Simulation summary

r2SCAN predicts that Sc3C2 (P-3m1) has a volume of 16.7 Å³/atom.